Computed values

Compound & Case & Method & Remark & Thermodynamic energy threshold E$_{thr}$ at 0 K [eV] \\
\hline
dissociative electron attachment to gas-phase Ti(OH)$_4$ forming OH⁻ and Ti(OH)$_3$ & - & B2GP-PLYP-D3(BJ)//ωB97X-D3(BJ) & not checked against measurements & 2.79 \\
the gas-phase dissociative electron attachment e⁻ + Se(SMe)2 → Se(SMe) + SMe⁻ & - & B2GP-PLYP-D3(BJ)//ωB97X-D3(BJ) & not checked against measurements & 0.35 \\
the gas-phase dissociative ionization e⁻ + TaH2F3 → TaH2F2⁺ + F + 2 e⁻ & - & PBE0-D3(BJ)//ωB97X-D3(BJ) & not checked against measurements & 13.73 \\
the gas-phase dissociative electron attachment e⁻ + InMe(NHMe) → InMe + NHMe⁻ & - & CCSD(T)//ωB97X-D3(BJ) & not checked against measurements & 0.87 \\
gas-phase dissociative ionization e⁻ + GeMeF3 → GeF3 + CH3⁺ + 2 e⁻ & - & B2GP-PLYP-D3(BJ)//ωB97X-D3(BJ) & not checked against measurements & 13.43 \\
gas-phase dissociative ionization e⁻ + SiCl2(OtBu) → SiCl(OtBu) + Cl⁺ + 2 e⁻ & - & r2SCAN-D4//ωB97X-D3(BJ) & not checked against measurements & 16.08 \\
formation of the Pd(OH)⁺/O⁻ ion pair in electron collisions with free PdO(OH) molecules & - & B2GP-PLYP-D3(BJ)//ωB97X-D3(BJ) & not checked against measurements & 10.33 \\
gas-phase dissociative ionization e⁻ + Si(NMe2)2(OEt) → Si(NMe2)2 + OEt⁺ (rearranged) + 2 e⁻ & - & r2SCAN-D4//ωB97X-D3(BJ) & not checked against measurements & 9.37 \\
the gas-phase dissociative electron attachment e⁻ + Ni(CO)2(SMe2) → Ni(CO)2⁻ + Me2S & - & r2SCAN-D4//ωB97X-D3(BJ) & not checked against measurements; the double hybrid and the other functionals disagree & 0.58 \\
ZrCl$_2$(OCH$_2$CF$_3$)⁺ (rearranged) + Cl + 2e⁻ channel in the electron ionization of gas-phase ZrCl$_3$(OCH$_2$CF$_3$) & - & PBE0-D3(BJ)//ωB97X-D3(BJ) & not checked against measurements & 11.80 \\
gas-phase dissociative ionization e⁻ + InMe2(OH) → InMe(OH)⁺ + CH3 + 2 e⁻ & - & CCSD(T)//ωB97X-D3(BJ) & not checked against measurements & 9.34 \\
reaction IrH(CO)(g) + e⁻ → Ir(CO)⁺(g) + H(g) + 2e⁻ & - & B2GP-PLYP-D3(BJ)//ωB97X-D3(BJ) & not checked against measurements; includes a large, rough spin-orbit shift & 11.46 \\
gas-phase dissociative electron attachment e⁻ + GeMe3(acac) → GeMe3⁻ + acac & acac: acetylacetonato & ωB97M-V//ωB97X-D3(BJ) & not checked against measurements & 2.14 \\
reaction TaF$_3$Cl$_2$(g) + e⁻ → TaF$_3$Cl⁺(g) + Cl(g) + 2e⁻ & - & ωB97M-V//ωB97X-D3(BJ) & not checked against measurements & 11.66 \\
the gas-phase dissociative electron attachment e⁻ + GaCl(NH2)2 → GaCl(NH2)⁻ + NH2 & - & r2SCAN-D4//ωB97X-D3(BJ) & not checked against measurements & 1.34 \\
the gas-phase ion-pair formation e⁻ + SnHEt2 → SnHEt⁻ + C2H5⁺ + e⁻ & - & ωB97M-V//ωB97X-D3(BJ) & not checked against measurements & 8.58 \\
OH⁻ formation from gaseous Hf(OH)$_4$ by electron-induced ion-pair dissociation, leaving Hf(OH)$_3$⁺ & - & PBE0-D3(BJ)//ωB97X-D3(BJ) & not checked against measurements & 10.31 \\
formation of the TaBr$_4$⁺/Br⁻ ion pair in electron collisions with free TaBr$_5$ molecules & - & ωB97M-V//ωB97X-D3(BJ) & not checked against measurements & 6.45 \\
the gas-phase dissociative ionization e⁻ + SbOCl → SbCl + O⁺ + 2 e⁻ & - & PBE0-D3(BJ)//ωB97X-D3(BJ) & not checked against measurements & 18.10 \\
the gas-phase dissociative electron attachment e⁻ + NiF(acac) → NiF + acac⁻ & acac: acetylacetonato & ωB97M-V//ωB97X-D3(BJ) & not checked against measurements & 1.48 \\
dissociative attachment process e + IrI4 → I + IrI3⁻ in the gas phase & - & CCSD(T)//ωB97X-D3(BJ) & not checked against measurements; a ground state's spin is unsure & -1.81 \\
dissociation of an isolated BHFCl molecule into BFCl and H⁻ upon capture of a free electron & - & r2SCAN-D4//ωB97X-D3(BJ) & not checked against measurements & 3.61 \\
the gas-phase dissociative electron attachment e⁻ + AlCl2(OMe) → AlCl2⁻ + OCH3 & - & B2GP-PLYP-D3(BJ)//ωB97X-D3(BJ) & not checked against measurements & 2.60 \\
gas-phase ion-pair formation e⁻ + AlMe(Me-amd) → Al(Me-amd)⁺ + CH3⁻ + e⁻ & Me-amd: N,N'-dimethylacetamidinato & ωB97M-V//ωB97X-D3(BJ) & not checked against measurements & 8.48 \\